DFT results

When BaCoS2O8 (space group C2/m) is calculated with MGGAC, the maximum atom-resolved spin moment is 2.801 Bohr magnetons. When F6 Ir1 Na1 (space group R-3) (uniaxially strained by +3% along [1-100]) is calculated with PBEsol+SOC, the maximum atom-resolved spin moment is 0.738 Bohr magnetons and the magnitude of the largest atomic orbital magnetic moment is 0.289 Bohr magnetons. When Cs1 Cu1 F6 Fr2 (space group Fm-3m) is calculated with DFT-HSE06, the maximum atom-resolved spin moment is 1.297 Bohr magnetons, the Poisson's ratio (Voigt–Reuss–Hill average) is 0.355, the isotropic aggregate V_P is 2.784 km/s, the transverse acoustic velocity v_T in polycrystalline form is 1.320 km/s and the Debye temperature Θ_D from the average sound velocity is 159.5 K. When Mn1 O6 S1 Sr2 (space group Fm-3m) is calculated with EV93 (remark: not the ground state), the maximum atom-resolved spin moment is 4.431 Bohr magnetons. We ran DFT-HSE06 on O8 Sn2 Ti1 V1 (space group Immm) and found that its maximum atom-resolved spin moment is 1.000 Bohr magnetons. We ran DFT-r2SCAN on Ba1 Ir1 Ni1 O6 Sr1 (space group F-43m) and found that its maximum atom-resolved spin moment is 1.771 Bohr magnetons. When Al1 Fe2 Ga3 (space group C2) is calculated with r²SCAN+rVV10, the maximum atom-resolved spin moment is 2.008 Bohr magnetons. When Br6 Pb2 V1 (space group C2/m) is calculated with HSE12s, the maximum atom-resolved spin moment is 2.736 Bohr magnetons.